[DFT-r2SCAN] an O vacancy near the interface of Al2O3 on GaN(0001), 1.1 Å into the amorphous Al2O3 from interface 2, the N face, (000-1), of GaN against Al2O3, at a site bonded to 3 Al (remark: one site in one model; the glass itself may hold the carrier; the defect moves or rebonds away from this site; the same calculation in HSE06 missed its lab check): thermodynamic charge transition level ε(+1/0) referenced to the GaN valence band maximum = 0.77 eV
[DFT-r2SCAN] N vacancy near the heterointerface of Al0.25Ga0.75N grown pseudomorphically on GaN(0001), 3.6 Å into the GaN from interface 2 (N-face (000-1) GaN against Al0.25Ga0.75N), site bonded to 4 Ga (remark: one site in one model; one charge is only metastable; the same calculation in HSE06 missed its lab check): thermodynamic charge transition level ε(+3/+2) referenced to the GaN valence band maximum = -0.06 eV, thermodynamic charge transition level ε(+3/+1) referenced to the GaN valence band maximum = -0.09 eV, thermodynamic charge transition level ε(+2/+1) referenced to the GaN valence band maximum = -0.11 eV, thermodynamic charge transition level ε(+1/0) referenced to the GaN valence band maximum = 2.41 eV, thermodynamic charge transition level ε(0/-1) referenced to the GaN valence band maximum = 2.57 eV